Crystal, System, Theory, Remark, Defect-induced shift of the same atom's O K-edge onset [eV], Centre-of-gravity shift of the O K-edge absorption spectrum with respect to the same atom in the defect-free cell [eV]
amorphous InGaZnO4 of low density (5.53 g/cm³), "O atom (of a hydroxyl; neighbours Ga at 1.91 Å (which has 4 O), Zn at 2.01 Å (4 O), In at 2.41 Å (6 O); H at 0.996 Å; 1.0 Å from the defect) at interstitial H (charge +1; as a hydroxyl; nearest metals Zn at 2.4 Å, Ga at 2.5 Å, Ga at 2.5 Å, In at 2.6 Å and In at 3.0 Å)", LAK with a full core hole on r2SCAN geometries, such values missed their lab check; a learned potential made the glass, 2.01, 1.19